Calculated properties

Q: What does DFT-PBEsol give for the (11$\bar{2}$0) facet of 1H-CaAlSi (space group P$\bar{6}$m2) (16.8 Å thick layer)?
A: The density of states within about 0.2 eV of the Fermi level is 0.389 states/eV per atom.

Task: estimate the BLYP result for the (110) facet of zirconium titanium nitride (ZrTiN$_{2}$) (space group P4/mmm) (6.6 Å thick layer).
Answer: density of states within about 0.2 eV of the Fermi level 0.426 states/eV per atom

Task: estimate the DFT-PBE result for the (010) facet of FeB-type LaSi (10.0 Å thick layer).
Answer: density of states within about 0.2 eV of the Fermi level 0.835 states/eV per atom

Task: estimate the revPBE result for the (010) surface of FeNiB2 (space group P21/m) (9.0 Å film) (remark: doubtful).
Answer: density of states within about 0.2 eV of the Fermi level 0.439 states/eV per atom

Task: estimate the DFT-r2SCAN result for the (010) surface of TiTaGe2 (space group Amm2) (4.5 Å film).
Answer: density of states within about 0.2 eV of the Fermi level 0.930 states/eV per atom

Task: estimate the DFT-r2SCAN result for a (001)-oriented slab of yttrium arsenide (YAs) (thickness ≈ 12 Å).
Answer: density of states within about 0.2 eV of the Fermi level 0.047 states/eV per atom

Task: estimate the DFT-PBE result for In$_{2}$NSb (space group R3m).
Answer: density of states within about 0.2 eV of the Fermi level 0.379 states/eV per atom

Task: estimate the DFT (LDA) result for a (0001)-oriented slab of AuAg$_{3}$ intermetallic (ca. 10 Å thick, outermost silver exchanged for indium).
Answer: density of states within about 0.2 eV of the Fermi level 0.326 states/eV per atom